[r2SCAN+U] V7O9 in R3c, No. 161: ρ_calc = 5.06 g/cm3, E_hull (compound itself excluded from the hull) = 30 meV atom⁻¹
[r2SCAN+U] Lu8Cu4Mn3FeO20 in Pm: ρ_calc = 7.71 g/cm3, E_hull (compound itself excluded from the hull) = 21 meV atom⁻¹
[r2SCAN+rVV10] Ir3Pt2P2 in Cmcm: ρ_calc = 16.84 g/cm3, E_hull (compound itself excluded from the hull) = 3 meV atom⁻¹, cohesive energy of the solid = 6.43 eV per atom, total DOS at the Fermi energy = 0.28 per eV per atom
[DFT (r2SCAN)] Ba3Sc4O9 in P63/m, No. 176: ρ_calc = 5.24 g/cm3, E_hull (compound itself excluded from the hull) = 49 meV atom⁻¹, cohesive energy of the solid = 6.46 eV per atom
[DFT (r2SCAN)] Sc4C3 in I-43d: ρ_calc = 3.84 g/cm3, E_hull (compound itself excluded from the hull) = -46 meV atom⁻¹, cohesive energy of the solid = 6.21 eV per atom
[r2SCAN+rVV10] BiSc2F3 in P2/m, No. 10: ρ_calc = 5.09 g/cm3, cohesive energy of the solid = 5.37 eV per atom, total DOS at the Fermi energy = 0.048 per eV per atom
[DFT (r2SCAN)] K2FeTe2 in Ibam, No. 72: ρ_calc = 3.68 g/cm3, cohesive energy of the solid = 3.04 eV per atom
[DFT (r2SCAN)] Hf2MoC3 in P-3m1: ρ_calc = 11.60 g/cm3, E_hull (compound itself excluded from the hull) = 79 meV atom⁻¹, cohesive energy of the solid = 7.58 eV per atom, total DOS at the Fermi energy = 0.21 per eV per atom
[DFT (r2SCAN)] Y12Fe2Ni2CuPb in Immm, No. 71: ρ_calc = 5.67 g/cm3, E_hull (compound itself excluded from the hull) = 20 meV atom⁻¹, cohesive energy of the solid = 4.37 eV per atom, total DOS at the Fermi energy = 0.63 per eV per atom
[DFT (r2SCAN)] La2In3N5 in Cmc21, No. 36: ρ_calc = 6.50 g/cm3, E_hull (compound itself excluded from the hull) = 32 meV atom⁻¹, cohesive energy of the solid = 4.54 eV per atom
[r2SCAN+rVV10] Ca2SnS4 in I-4, No. 82: ρ_calc = 2.58 g/cm3, E_hull (compound itself excluded from the hull) = 272 meV atom⁻¹, cohesive energy of the solid = 4.26 eV per atom; vs experiment: Ca2SnS4 (orthorhombic, Pnma): density = 2.9256 g/cm³ (calculated from X-ray cell)
[r2SCAN+rVV10] In5AsP4 in P4/mmm: ρ_calc = 5.76 g/cm3, E_hull (compound itself excluded from the hull) = 265 meV atom⁻¹, cohesive energy of the solid = 3.14 eV per atom, total DOS at the Fermi energy = 0.26 per eV per atom
[DFT (r2SCAN)] Ti5VCrSb in Pmm2, No. 25: ρ_calc = 5.72 g/cm3, E_hull (compound itself excluded from the hull) = 81 meV atom⁻¹, cohesive energy of the solid = 4.41 eV per atom, total DOS at the Fermi energy = 0.90 per eV per atom
[r2SCAN+rVV10] MgTe in I-43m: ρ_calc = 3.01 g/cm3, E_hull (compound itself excluded from the hull) = 158 meV atom⁻¹, cohesive energy of the solid = 3.03 eV per atom; vs experiment: MgTe (phase not stated): cohesive energy = 571 kJ/mol (heats of formation); MgTe (wurtzite, P63mc): density = 3.85 g/cm³
[r2SCAN+rVV10] La2SnO4 in C2/c, No. 15: ρ_calc = 5.98 g/cm3, E_hull (compound itself excluded from the hull) = 36 meV atom⁻¹, cohesive energy of the solid = 6.43 eV per atom
[r2SCAN+rVV10] Al2GeSb2 in Pmn21: ρ_calc = 4.41 g/cm3, E_hull (compound itself excluded from the hull) = 27 meV atom⁻¹, cohesive energy of the solid = 3.59 eV per atom, total DOS at the Fermi energy = 0.01 per eV per atom